Simulation summary

Formula	Space group	System	Functional	Remark	Result
Zn-doped GaN (P63mc, 1.39% of Ga sites substituted, 6.1×10²⁰ cm⁻³)	-	periodic dopants in charge state q = 0, undoped lattice parameters from r2SCAN, w/o SOC	TASK on r2SCAN geometries	the same calculation in HSE06 missed its lab check; the mass is rough, as the band is strongly mixed	hole effective mass from the plasma frequency 1.67 m_e; plasma energy Ep without background dielectric screening 0.710 eV
a single Cu adatom on one layer of pseudomorphic Cu on Ru(0001)	-	-	transition-state theory on PBEsol with r2SCAN+rVV10's prefactor	not checked against measurements; the added element's arrangement is assumed	rate constant k_hop(25 °C) per path, easiest direction 7.2e+10 s⁻¹
RuCp2 adsorbed on bare InP(110)	-	0.68 intact molecules per nm²	RPBE-D3//r2SCAN+rVV10	the same calculation in r2SCAN+rVV10 missed its lab check	adsorption energy E_ads (negative = exothermic) -0.60 eV
a-Ta2O5 (4.7 OH/nm²)	-	reaction O-[C3H9Si]* + Hf(NMe2)4 → O-Hf(NMe2)3* + [C3H9Si]NMe2 (Hf(NMe2)4 = tetrakis(dimethylamido)hafnium) at a full inhibitor layer of (dimethylamino)trimethylsilane (bound by SiMe3(NMe2) + H* → SiC3H9* + C2H7N; 3.9 per nm²), in-plane cell area 1.27 nm²	optB88-vdW//r2SCAN+rVV10	not checked against measurements; from a constrained structure, not a true saddle; one patch of a glass that a learned potential made; the slab has a lower form	apparent activation energy relative to the separated reactants 2.27 eV; transition-state energy relative to the adsorbed state 3.23 eV
a-SiO2 (4.1 OH/nm²)	-	tricarbonyl(1,3-cyclohexadiene)ruthenium adsorbed on a full inhibitor layer of butylphosphonic acid (bound by BuPO3H2 + OH* → PC4H10O3* + H2O; 3.4 per nm²), less one molecule per cell,, in-plane cell area 1.45 nm²	transition-state theory on HSE06-D3(BJ)//r2SCAN+rVV10	not checked against measurements; one patch of a glass that a learned potential made; the slab has a lower form; with estimated vibrations	Arrhenius activation energy of molecular desorption at 250 °C 0.75 eV; log10 of the rate coefficient for molecular desorption in s⁻¹ at 150 °C 9.1; log10 of the rate coefficient for molecular desorption in s⁻¹ at 250 °C 10.9; log10 of the rate coefficient for molecular desorption in s⁻¹ at 350 °C 12.0
amorphous Si3N4	-	one Ar atom, at one cell's lowest site, centred 2.28 Å from the nearest atom of the undisturbed glass, closest contact Ar to N 2.54 Å	PBE0-D3(BJ) on r2SCAN+rVV10 geometries	not checked against measurements; a learned potential made the glass	insertion energy (from the gas phase, negative when bound) 2.22 eV
aqueous cleavage of the Si-O bond of Si(CH3)3-OSi(OH)3 (a cluster model of a silylated oxide or low-k film) by water (helped by ethylenediamine)	-	microsolvated by 3 extra waters, 1 mol/L etchant, associative route	ωB97M-V/SMD//B3LYP-D4	this method missed its lab check	reactant complex (RC) electronic energy relative to infinitely separated reactants -68.1 kJ/mol; electronic energy of the Si–O bond-forming first transition state with respect to the separated reactants 25.6 kJ/mol; electronic energy change on forming the intermediate adduct from the isolated reactants 1.3 kJ/mol; electronic energy change from the isolated reactants to transition state 2 (Si-O bond dissociation) 3.8 kJ/mol; relative electronic energy of the product complex (separated reactants set to zero) -52.7 kJ/mol
monoclinic IGZO (InGaZnO4)	P2/m	Rh substituting for Ga, Ga and Zn ordered in rows, charge +1, spin 1/2, about Cs symmetry, nucleus: Ga with 4 O at 1.88 to 1.91 Å, 3.15 Å from the atom with the most spin	hybrid DFT (HSE06)	-	spin density integrated over the atom's Voronoi cell -0.001 electrons
bare W(110)	-	N atom (in C8H24N4Ta; bonded to 2 C and Ta, and to W of the surface; one of 3 alike) of reacted Ta(NMe2)5 (split into C8H24N4Ta (on W) and C2H6N (on W)), coverage 0.88 per nm²	r2SCAN ΔSCF on r2SCAN+rVV10 geometries	not checked against measurements; other products may be lower	N 1s binding energy plus the adsorbate-free surface's work function, minus the mean 1s binding energy of the inequivalent N atoms bonded to 2 C and Ta in gas-phase Ta(NMe2)5 0.65 eV; initial-state part of the N 1s shift (relative to N bonded to 2 C and Ta in gaseous Ta(NMe2)5, the mean over its unlike such atoms, after adding the adsorbate-free surface's work function) 2.70 eV; final-state (screening) part of the N 1s shift (relative to N bonded to 2 C and Ta in gaseous Ta(NMe2)5, the mean over its unlike such atoms, after adding the adsorbate-free surface's work function) -2.05 eV
clean Si(001)-(2×1) surface with As as the topmost atomic layer	-	reaction Sb (adatom) + As (top layer) → Sb (top layer) + As (adatom) (incorporation of an adatom), in-plane supercell area 2.36 nm²	HSE06-D3(BJ)//r2SCAN+rVV10	not checked against measurements	incorporation energy, with negative values meaning that incorporation is favored 0.34 eV
pristine TiN(100) against an amorphous SiO2 surface carrying 4.1 OH groups per nm²	-	initial uptake of WF6 after the inhibitor (dimethylamino)trimethylsilane (100 Pa; a layer with a one-molecule gap in each cell wherever it stays), under 10 Pa of precursor	transition-state theory on optB88-vdW//r2SCAN+rVV10 (no better than guessing on published processes)	r2SCAN+rVV10 missed its lab check on sticking probabilities; first steps on ideal surfaces, not a film's selectivity; one patch of a glass that a learned potential made; the limits are for a further step that takes 1 s or no time; the slab has a lower form; this approach missed its lab check on selectivity	log₁₀ of uptake rate on TiN(100) over SiO2 (lower limit, 250 °C) 7.8; upper bound on log10(r_TiN(100)/r_SiO2) at 250 °C 10.5
O interstitial in 2:3:1 (In:Ga:Zn) amorphous In-Ga-Zn oxide	-	peroxide-type site, coordination in charge state 0: O_a (Ga 1.97 Å, In 2.33 Å, In 2.58 Å), O_b (In 2.29 Å, In 2.43 Å)	DD-PBE0	a learned potential made the glass; not checked against measurements, and a related check on crystals missed; a single hole may be bound too weakly; one site in one model	Ec − ε(0/-) 1.48 eV; Ec − ε(-/2-) 1.92 eV; ε(0/-) − Ev 2.36 eV; ε(-/2-) − Ev 1.92 eV
bare CoSi2(111) slab whose topmost trilayer is Si–Co–Si	-	F atom (in F4Mo; bonded to Mo, and to Si of the surface) of reacted MoF6 (split into F4Mo (on Co and Si) and 2 × F (on Si)), surface coverage 0.91 nm⁻²	r2SCAN ΔSCF on r2SCAN+rVV10 geometries	its lab check passed, but had no case like this; other products may be lower	binding energy Eb of the fluorine 1s level with respect to the Fermi energy after calibration to one experimental line 685.59 eV
amorphous In-Ga-Zn oxide (In:Ga:Zn = 4:2:3)	-	O atom (bonded to 1 In and 2 Zn; 3.00 Å from the defect) at interstitial H (charge -1; as a hydroxyl; nearest metals In at 2.6 Å, In at 2.7 Å, In at 3.0 Å, Zn at 3.0 Å and In at 3.2 Å)	DFT (r2SCAN)	not checked against measurements; a learned potential made the glass; metals trap two of the electrons, and in HSE06 such forms are almost never as stable as charge +1; without the cell's charged background, about 0.2 eV higher per unit of positive charge; with the core hole its sign may differ	initial-state O 1s core-level binding energy shift relative to the O average in the defect-free film -0.54 eV; initial-state chemical shift of the O 1s XPS binding energy from the same atom's defect-free value -0.34 eV
amorphous indium zinc oxide with an atomic In:Zn ratio of 1:1	-	In atom (bonded to 6 O at 2.05 to 2.60 Å), defect-free, melt-quenched sample 1	HSE06 on r2SCAN geometries	such values missed their lab check, which had only other elements; a learned potential made the glass; the sign means little, as η is near 1	QCC C_Q for In-115 318 MHz
CF2CCHCCF adsorbed on Al-terminated θ-CuAl2(001)	-	-	detailed balance with unit sticking on RPBE//rev-vdW-DF2	the same calculation in rev-vdW-DF2 missed its lab check on binding energies	common logarithm of the desorption rate coefficient k_des in s⁻¹ at 200 °C -15.2; common logarithm of the desorption rate coefficient k_des in s⁻¹ at 300 °C -9.0; common logarithm of the desorption rate coefficient k_des in s⁻¹ at 400 °C -4.7
the gas-phase dissociative ionization e⁻ + SnH2Me → SnHMe⁺ (rearranged) + H + 2 e⁻	-	-	PBE0-D3(BJ)//ωB97X-D3(BJ)	not checked against measurements	thermochemical onset at 0 K 9.15 eV
wurtzite Al0.67Sc0.33N co-doped with Mg (4.17% of cation sites) and Si (4.17% of cation sites)	-	zero stress, one Al28Sc16Si2Mg2N48 special quasirandom structure (SQS)	DFT (PBEsol)	the same calculation in r2SCAN+rVV10 missed its lab check	ε∞ (E ⊥ c) 5.40; high-frequency dielectric constant parallel to the c axis 5.72
the gas-phase dissociation Ru(CO)3(N2) → Ru(CO)3 + N2	-	-	r2SCAN-D4//ωB97X-D3(BJ)	not checked against measurements	bond dissociation energy (BDE) at 0 K 1.00 eV
gas-phase dissociative electron attachment e⁻ + SnH3(tBu) → SnH2(tBu) + H⁻	-	-	B2GP-PLYP-D3(BJ)//ωB97X-D3(BJ)	not checked against measurements	thermochemical onset at 0 K 2.61 eV
the gas-phase dissociative electron attachment e⁻ + WBr5 → WBr4 + Br⁻	-	-	B2GP-PLYP-D3(BJ)//ωB97X-D3(BJ)	not checked against measurements	thermochemical onset at 0 K -0.96 eV
a shorted capacitor of tetragonal (P4mm) BaTiO3 (001) between RuO2-ended SrRuO3(001) electrodes	-	17 cation planes thick, ending in BaO, cubic perovskite SrRuO3 strained to fit the film, abrupt single-domain model, with La in place of all the outermost cations at its top interface, polarized away from the top interface, reached by spontaneous reversal from the opposite polarity	HSE06 band edges on the r2SCAN+rVV10 line-up	this method missed its lab check; sensitive to spin; a band edge is near the Fermi level in r2SCAN+rVV10, so carriers may spill into the film	n-type Schottky barrier with polarisation pointing away from the interface 0.76 eV; electron barrier height for polarization directed toward the interface 0.53 eV; hole barrier Φh at the interface with negative bound polarization charge 2.57 eV; p-type Schottky barrier with polarisation pointing towards the interface 2.80 eV
glassy HfO2	-	reaction Hf-O + H2 → Hf-H + H-O of one molecule with one Hf-O bond, one bond chosen for product stability, 1.91 Å long, coordination 6 O at the attacked Hf and 2 Hf at the leaving O, angle at that O 140°	r2SCAN on r2SCAN+rVV10 geometries	the same calculation in r2SCAN+rVV10 missed its lab check on reaction energies; a learned potential made the glass; the search is unsure in glasses with a metal; the attacked bond doesn't fully break	E(product) − E(empty glass) − E(free molecule) 0.29 eV
amorphous Al2O3 with a surface OH density of 7.2 nm⁻²	-	band of the O-H stretch of OH bonded to two Al (the 3rd highest in wavenumber of 3 such; one mode per cell), 1.1 nm² per periodic cell	r2SCAN+rVV10	not checked against measurements; one small patch, and a learned potential made the glass	IR intensity per cell with the field normal to the surface 72 km/mol